| Compound | Space group | System | Functional | Lowest Γ-point phonon frequency excluding acoustic modes (imaginary reported as negative) [cm^-1] |
|---|---|---|---|---|
| Al2NP | P3m1 | - | RPBE | 146.0 |
| ScBN2 | P4/mmm | at 6 GPa | SevenNet-0 (machine-learned potential) | -894.7 |
| ZrZn3 | Fm-3m | - | PET-MAD-S 1.6 (machine-learned potential) | 141.8 |
| SnSi3C4 | Amm2 | - | SevenNet-l3i5 (machine-learned potential) | 150.9 |